DFT results

With LAK, we obtain for CuRhScSi (No. 216) a cell volume per atom of 14.7 Å3/atom.

With revTPSS, we obtain for Ga$_2$Cu$_2$Ba (No. 139) a density of states N(E) averaged over approximately E$_F$ ± 0.2 eV of 0.506 states/eV per atom.

With PET-OMat-S (machine-learned potential), we obtain for TlNi$_5$ (No. 65) a cell volume per atom of 12.6 Å3/atom.

Calculations on Cu$_5$Ge (No. 155) with DFT (PBEsol) (remark: without LO-TO splitting) yield a maximum zone-center phonon frequency (no LO-TO splitting) of 249 1/cm.

Calculations on GaNi$_2$Zr$_3$ (No. 123) with BEEF-vdW yield a density of states N(E) averaged over approximately E$_F$ ± 0.2 eV of 0.922 states/eV per atom.

With DFT (r2SCAN), we obtain for Pd$_5$Fe$_4$ (No. 139) a density of states N(E) averaged over approximately E$_F$ ± 0.2 eV of 0.881 states/eV per atom, an electron spin polarization in an energy window around E$_F$ of -70.15 % and a largest local magnetic moment (spin contribution) of 3.314 μB.

Calculations on K2NiF4-type dicalcium silicate (No. 139) (+1.5% shear strain between [001] and [100]) with DFT (PBEsol) (remark: without LO-TO splitting) yield a maximum zone-center phonon frequency (no LO-TO splitting) of 737 1/cm.

With DFT (LDA), we obtain for SnH$_4$ (stannane) (No. 15) (remark: without LO-TO splitting) a maximum zone-center phonon frequency (no LO-TO splitting) of 1881 1/cm.

Calculations on Cd2HgS2Te (Imm2) with PET-OMat-S+D3(BJ) (machine-learned potential) yield a cell volume per atom of 28.3 Å3/atom.

Calculations on Ca2CuO3 (Immm) (-2% uniaxial strain along [100]) with PBEsol+DMFT yield a largest lasting magnetic moment of any d shell in the paramagnetic regime of 0.753 μB and a maximum equal-time d-shell moment of 0.906 μB.

Calculations on ZnCdSi$_2$As$_4$ (No. 82) (+2% biaxial strain in the (100) plane) with DFT (r2SCAN) yield an energy difference ΔE with respect to the unstrained lattice of 6.144 meV atom⁻¹ and an average in-plane stress (tensile positive) of 2.119 GPa.

Calculations on α-titanium (No. 194) with MEAM (force field) (remark: without LO-TO splitting) yield a maximum zone-center phonon frequency (no LO-TO splitting) of 257 1/cm.